Simulation summary

r2SCAN gives neutral antisite cobalt on the iridium sublattice (Co_Ir) in CoIrW2 (#123) (32-site supercell) a DOS within ~0.4 eV of E_F of 0.546 states/eV per atom.

SOGGA11 gives a lutetium-for-hafnium substitution (Lu_Hf) in Hf2Ge (#140) (1 out of 16) a DOS within ~0.4 eV of E_F of 0.498 states/eV per atom.